{"compound": "intermediate of the gas-phase ligand exchange Ru(Me-amd)2(CO)2 + AlCl3 → Ru(Me-amd)Cl(CO)2 + Al(Me-amd)Cl2", "system": "singlet, with both the old and the new bonds; Me-amd: N,N'-dimethylacetamidinate", "method": "ωB97X-D3(BJ)", "d(Ru–N) for the bond broken by the reaction [Å]": 2.13, "Ru–N Mayer BO (bond cleaved in the reaction)": 0.42, "d(Al–Cl) for the bond broken by the reaction [Å]": 2.19, "Al–Cl Mayer BO (bond cleaved in the reaction)": 0.80, "distance between the Ru and Cl atoms that become bonded in the reaction [Å]": 2.51, "MBO of the Ru–Cl bond that forms in the reaction": 0.48}